Crystal; Symmetry; Theory; Energy of mixing from MgTe and MgSe in the F-43m structure [meV/atom]
Mg2SeTe; P-4m2; OFR2; 19.30